Calculated properties

Formula, System, Method, Theoretical band gap [eV]
Ba₂AuP, "(110) surface slab, slab thickness of about 8 Å, indexed in the ordered cell, P atoms nearest the surface replaced with Bi", PBEsol+D3, 0.00